First-principles data

| formula | symmetry | system | theory | remark | apparent carrier concentration from the magnitude of the mean Hall coefficient at 295 K [×10²² cm⁻³] | 295 K Hall mobility per nm of MFP [cm2/V·s] |
|---|---|---|---|---|---|---|
| calcium nickel silicide (CaNi2Si) | P63/mmc, #194 | at the r2SCAN equilibrium geometry | PBEsol + Boltzmann transport with a constant mean free path | the same calculation in r2SCAN missed its lab check; so anisotropic that a polycrystal's value can lie far from the mean | 19.3 | 0.331 |
| bismuth copper sulfide (Bi7Cu4S12) | C2/m, #12 | r2SCAN-relaxed structure, b < c < a | r²SCAN + Boltzmann transport with a constant mean free path | this method missed its lab check; so anisotropic that a polycrystal's value can lie far from the mean | 0.0825 | 9.52 |